Calculated properties

La2CdB10O19 in #5 was studied in r²SCAN, where its mean Bader charge (La) equals 2.29 e, its mean Bader charge (Cd) equals 1.45 e, its mean Bader charge (B) equals 2.43 e and its mean Bader charge (O) equals -1.60 e.

Within HSE06, C9H10BrNO in #9 is found to have a theoretical least direct gap of 4.10 eV and a theoretical band gap with spin-orbit coupling of 4.09 eV.

Within r²SCAN, U2Co3Al9 in #63 is found to have a nearest neighbours (Co–Al) of 2.47 Å and a nearest neighbours (U–Al) of 2.95 Å.

Within r²SCAN, Na2HoSbS4 in P2/m is found to have a nearest neighbours (Ho–S) of 2.73 Å, a nearest neighbours (Sb–S) of 2.75 Å and a nearest neighbours (Na–S) of 2.89 Å.

ZrAuZn4 in #191 was studied in r²SCAN, where its interband ε2 (0.5 eV) equals 38, its interband ε2 (0.75 eV) equals 33, its interband ε2 (1 eV) equals 28, its interband ε2 (1.25 eV) equals 24, its interband ε2 (1.5 eV) equals 19 and its interband ε2 (2 eV) equals 16.

TaIrZn2 in Pmmn was studied in r²SCAN, where its permittivity at 633 nm (ε1) equals 5.5 and its permittivity at 633 nm (ε2) equals 23.

PbMgCd2F8 in #10 was studied in r²SCAN, where its electron density of states mass equals 0.95 m_e, its effective density of conduction states at 300 K equals 2.3e+19 per cm³, its distance to the next conduction band equals 1.96 eV, its hole mass equals 1.6 m_e, its hole density of states mass equals 2.4 m_e and its effective density of valence states at 300 K equals 9.5e+19 per cm³.

Bi2MnSe4 in #12 was studied in HSE06, where its theoretical least direct gap equals 1.74 eV and its theoretical band gap with spin-orbit coupling equals 1.01 eV.

Mg2PdZn2 in C2/c was studied in r²SCAN, where its formation energy equals -0.34 eV per atom.

Within r²SCAN, Ta4GeC2S in #187 is found to have a unscreened plasma energy of free electrons of 4.99 eV, a least unscreened plasma energy over polarisations of 4.80 eV, a lowest plasmon of 22.43 eV, a plasmonic quality −ε1/ε2 at 633 nm of 0.39, a sunlight absorbed by an opaque piece of 39 % and a daylight through a 10 nm film of 25 %.

Ca2Ir4ZnSi3 in #115 was studied in r²SCAN (remark: metallic, and in good metals electrons carry most of the heat), where its bulk over shear modulus equals 2.76, its longitudinal sound speed equals 4.94 km/s, its transverse sound speed equals 2.44 km/s, its mean sound speed equals 2.74 km/s, its Debye temperature equals 319 K and its minimum lattice thermal conductivity equals 0.83 W/(m K).

Within r2SCAN+rVV10, ordered Cs0.5Li0.5PmS2 in #63 is found to have a volume of 26.1 Å³ per atom.

Within HSE06, C6H14N2O2Si in #2 is found to have a theoretical band gap of 5.93 eV.

RbFeP2O7 in #14 was studied in r2SCAN+U, where its elastic constant (C46) equals 0.4 GPa.

LiTlAg2Br6 in #146 was studied in r2SCAN+rVV10, where its distance to the next valence band equals 0.00 eV.

Ca2Au3P in #25 was studied in r²SCAN, where its electrons per atom (filled shells, Au 5d) equals 9.8, its band centre from the Fermi level (filled shells, Au 5d) equals -4.77 eV, its electrons per atom (filled shells, P 3p) equals 4.4 and its band centre from the Fermi level (filled shells, P 3p) equals -3.31 eV.

Pd2Pt3In2 in #12 was studied in r²SCAN, where its interband ε2 (3 eV) equals 9.9 and its interband ε2 (5 eV) equals 6.4.

Within r²SCAN, Hf2Ni2Sn in P4/mbm is found to have a mean Bader basin volume (Hf) of 13.9 Å³, a mean Bader basin volume (Ni) of 16.4 Å³ and a mean Bader basin volume (Sn) of 22.8 Å³.

Within r²SCAN, ZrV5Mo6 in #71 is found to have a states at the Fermi level per eV per atom of its element (Zr 4d) of 0.56, a states at the Fermi level per eV per atom of its element (V 3d) of 0.72 and a states at the Fermi level per eV per atom of its element (Mo 4d) of 0.62.

Within r²SCAN, AlOF in #14 is found to have a distance to the next valence band of 0.23 eV.

Within r²SCAN, Y2Au3Al4Si in P-4m2 is found to have a volume of 19.1 Å³ per atom.

Within r2SCAN + SOC, CsRb3Br4 in Pm-3m is found to have a valence spin splitting of 0.00 meV, a valence spin splitting coefficient α of 0.00 eV Å, a conduction spin splitting of 0.00 meV and a conduction spin splitting coefficient α of 0.00 eV Å.

Ba2Ca2BiSbO in I4mm was studied in r2SCAN + SOC, where its valence spin splitting equals 0.00 meV, its valence spin splitting coefficient α equals 0.10 eV Å, its conduction spin splitting equals 0.00 meV and its conduction spin splitting coefficient α equals 0.09 eV Å.

Within HSE06, ZnNi4O5 in #71 is found to have a theoretical band gap of 3.85 eV.

Mn2As in #6 was studied in r²SCAN, where its mean Bader basin volume (Mn) equals 12.5 Å³ and its mean Bader basin volume (As) equals 20.9 Å³.

Within r²SCAN, TiPt9Zn2 in #123 is found to have a volume of 14.8 Å³ per atom.

Sr3In2Ge in #63 was studied in r²SCAN, where its elastic constant (C11) equals 52.3 GPa, its elastic constant (C12) equals 18.6 GPa, its elastic constant (C13) equals 21.4 GPa, its elastic constant (C22) equals 61.8 GPa, its elastic constant (C23) equals 16.4 GPa and its elastic constant (C33) equals 72.9 GPa.

VFe2Al5 in #139 was studied in r²SCAN, where its electrons per atom (filled shells, V 3d) equals 4.2, its band centre from the Fermi level (filled shells, V 3d) equals -1.75 eV, its electrons per atom (filled shells, Fe 3d) equals 6.9, its band centre from the Fermi level (filled shells, Fe 3d) equals -2.77 eV, its electrons per atom (filled shells, Al 3p) equals 2.3 and its band centre from the Fermi level (filled shells, Al 3p) equals -4.30 eV.

Cs4NpO5 in #87 was studied in r2SCAN+rVV10, where its magnetic moment equals 0.00 μB per atom.

CsBiSeS in R3m was studied in r2SCAN+rVV10, where its electron density of states mass equals 0.33 m_e, its effective density of conduction states at 300 K equals 4.7e+18 per cm³, its distance to the next conduction band equals 1.32 eV, its hole mass equals 1.0 m_e, its hole density of states mass equals 5.2 m_e and its effective density of valence states at 300 K equals 3e+20 per cm³.

La2SnAs in #63 was studied in r2SCAN+rVV10, where its permittivity at 633 nm (ε1) equals 9.0 and its permittivity at 633 nm (ε2) equals 11.

monoclinic As2Se3 was studied in r2SCAN+rVV10 shifted to the HSE06 gap, where its theoretical onset above band gap equals 0.31 eV, its onset of direct absorption at 10 per μm equals 2.51 eV, its direct absorption at 589 nm equals 0.00 per μm and its efficiency of an ideal solar cell 0.5 μm thick by direct absorption equals 14.1 %.